Calculated properties

the gas-phase dissociation TiH2Cl2⁻ → TiHCl2⁻ + H by ωB97M-V//ωB97X-D3(BJ) (remark: not checked against measurements; unsure, as CCSD(T) disagrees) => dissociation energy at 0 K 2.66 eV
gas-phase dissociation Hf(NMe2)(OH)⁺ → Hf(NMe2)⁺ + OH by ωB97M-V//ωB97X-D3(BJ) (remark: not checked against measurements) => dissociation energy at 0 K 5.34 eV
gas-phase dissociation ZnH(OEt)⁻ → ZnH + OEt⁻ by ωB97M-V//ωB97X-D3(BJ) (remark: not checked against measurements; the ion is at best metastable) => dissociation energy at 0 K 2.01 eV
neutral loss of TaF4(CO) from rearranged gaseous TaF5(CO)⁺ yielding F⁺ by ωB97M-V//ωB97X-D3(BJ) (remark: not checked against measurements) => dissociation energy at 0 K 11.89 eV
gas-phase dissociation MeOH⁺ → CH2OH + H⁺, parent molecule: methanol by ωB97M-V//ωB97X-D3(BJ) (remark: not checked against measurements) => dissociation energy at 0 K 6.90 eV
gas-phase dissociation AlMe2(CH2SiMe3)⁻ → AlMe2 + CH2SiMe3⁻ by ωB97M-V//ωB97X-D3(BJ) (remark: not checked against measurements; the ion is at best metastable) => dissociation energy at 0 K 2.78 eV
gas-phase dissociation SnH2(NMe3)⁻ (in loosely held pieces) → SnH(NMe3) + H⁻ by ωB97M-V//ωB97X-D3(BJ) (remark: not checked against measurements) => dissociation energy at 0 K 2.32 eV
gas-phase reaction PtO2⁻ → PtO⁻ + O by ωB97M-V//ωB97X-D3(BJ) (remark: not checked against measurements; unsure, as CCSD(T) disagrees) => dissociation energy at 0 K 5.21 eV
gas-phase dissociation InCpMe⁻ (rearranged) → InMe + Cp⁻ by ωB97M-V//ωB97X-D3(BJ) (remark: not checked against measurements) => dissociation energy at 0 K 1.18 eV
gas-phase dissociation AlH2(tBu)⁻ → AlH(tBu)⁻ + H by ωB97M-V//ωB97X-D3(BJ) (remark: not checked against measurements) => dissociation energy at 0 K 2.71 eV
gas-phase dissociation GaMe2(SiMe3)⁻ → GaMe(SiMe3) + CH3⁻ by ωB97M-V//ωB97X-D3(BJ) (remark: not checked against measurements) => dissociation energy at 0 K 3.23 eV
the gas-phase dissociation Ru(PhEt)(chd)⁺ → Ru(chd)⁺ + PhEt, PhEt: ethylbenzene, chd: 1,3-cyclohexadiene by ωB97M-V//ωB97X-D3(BJ) (remark: not checked against measurements) => dissociation energy at 0 K 3.16 eV
gas-phase dissociation SiH(vinyl)⁺ → SiH + C2H3⁺ by ωB97M-V//ωB97X-D3(BJ) (remark: not checked against measurements) => dissociation energy at 0 K 3.88 eV
gas-phase dissociation Cu(acac)(CO)⁺ → Cu(CO) + acac⁺ (rearranged), acac: acetylacetonato by ωB97M-V//ωB97X-D3(BJ) (remark: not checked against measurements) => dissociation energy at 0 K 4.91 eV
OH⁻ + TaF4 fragmentation channel of gas-phase TaF4(OH)⁻ by ωB97M-V//ωB97X-D3(BJ) (remark: not checked against measurements) => dissociation energy at 0 K 4.23 eV
gas-phase dissociation GeH(OMe)3⁺ → GeH(OMe)2 + OCH3⁺ (rearranged) by ωB97M-V//ωB97X-D3(BJ) (remark: not checked against measurements) => dissociation energy at 0 K 1.55 eV
gas-phase unimolecular decomposition of the TiCl2Br cation to TiClBr + Cl⁺ by ωB97M-V//ωB97X-D3(BJ) (remark: not checked against measurements; unsure, as CCSD(T) disagrees) => dissociation energy at 0 K 8.24 eV
the gas-phase dissociation C2F⁺ → C2 + F⁺, parent molecule: fluoroethynyl radical by ωB97M-V//ωB97X-D3(BJ) (remark: not checked against measurements; unsure, as CCSD(T) disagrees) => dissociation energy at 0 K 11.44 eV
gas-phase dissociation GeMe3(StBu)⁺ → GeMe3⁺ + StBu by ωB97M-V//ωB97X-D3(BJ) (remark: not checked against measurements) => dissociation energy at 0 K 1.65 eV
the gas-phase dissociation SiBrI2⁻ → SiI2 + Br⁻ by ωB97M-V//ωB97X-D3(BJ) (remark: not checked against measurements) => dissociation energy at 0 K 2.20 eV
InH2F⁺(g) dissociating from its rearranged geometry to InHF⁺(g) and H(g) by ωB97M-V//ωB97X-D3(BJ) (remark: not checked against measurements) => dissociation energy at 0 K 2.39 eV
the gas-phase dissociation ZnCl(OSiH3)⁻ → Zn(OSiH3)⁻ + Cl by ωB97M-V//ωB97X-D3(BJ) (remark: not checked against measurements) => dissociation energy at 0 K 3.38 eV
BCl2(OH2)⁺ → H2O⁺ + BCl2 (gas phase) by ωB97M-V//ωB97X-D3(BJ) (remark: not checked against measurements) => dissociation energy at 0 K 7.26 eV
CoHF2⁺(g) dissociating from its rearranged geometry to CoHF⁺(g) and F(g) by ωB97M-V//ωB97X-D3(BJ) (remark: not checked against measurements; spin-contaminated) => dissociation energy at 0 K 6.14 eV
gas-phase reaction C2H3⁻ → CH2C⁻ + H, parent molecule: vinyl radical by ωB97M-V//ωB97X-D3(BJ) (remark: not checked against measurements) => dissociation energy at 0 K 3.52 eV
gas-phase dissociation MoCl5(OMe2)⁻ → MoCl4(OMe2) + Cl⁻ by ωB97M-V//ωB97X-D3(BJ) (remark: not checked against measurements; far from the other functionals) => dissociation energy at 0 K 2.15 eV
the gas-phase dissociation MoMe(CO)3⁻ → MoMe(CO)2⁻ + CO by ωB97M-V//ωB97X-D3(BJ) (remark: not checked against measurements; unsure, as CCSD(T) disagrees; a ground state's spin is unsure) => dissociation energy at 0 K 2.67 eV
the gas-phase dissociation TiMeF3⁺ → TiF3 + CH3⁺ by ωB97M-V//ωB97X-D3(BJ) (remark: not checked against measurements) => dissociation energy at 0 K 1.80 eV
gas-phase dissociation SeHMe⁻ (in loosely held pieces) → SeMe + H⁻ by ωB97M-V//ωB97X-D3(BJ) (remark: not checked against measurements; the ion is at best metastable) => dissociation energy at 0 K 1.87 eV
gas-phase dissociation acac⁺ (rearranged) → CH3C(O)CHCO⁺ + CH3, parent molecule: the neutral radical of the acetylacetonato ligand by ωB97M-V//ωB97X-D3(BJ) (remark: not checked against measurements) => dissociation energy at 0 K 2.42 eV
gas-phase dissociation GaMeEt⁻ → GaEt + CH3⁻ by ωB97M-V//ωB97X-D3(BJ) (remark: not checked against measurements) => dissociation energy at 0 K 2.39 eV
the gas-phase dissociation InMePh⁺ → InMe⁺ + Ph by ωB97M-V//ωB97X-D3(BJ) (remark: not checked against measurements) => dissociation energy at 0 K 3.19 eV